Simulation summary

Q: What does r²SCAN+rVV10 give for CoGa15Si8Te8 (space group C2)?
A: The maximum local magnetic moment is 1.65 μ_B, the magnetic polarization J is 0.00 T and the lowest energy among non-FM spin configurations, referenced to FM is -19 meV per magnetic atom.

Task: estimate the r2SCAN result for ScNbGe (space group P4/nmm, no. 129).
Answer: maximum local magnetic moment 0.27 μ_B, magnetic polarization J 0.13 T, Fermi-level spin polarization magnitude 26 % and lowest energy among non-FM spin configurations, referenced to FM 5 meV per magnetic atom